DFT results

crystal; space group; theory; ε″ (interband, 3 eV); ε″ (interband, 5 eV)
Ca₂Pd₅Cu₅; Pmmm, no. 47; r2SCAN meta-GGA; 10; 4.9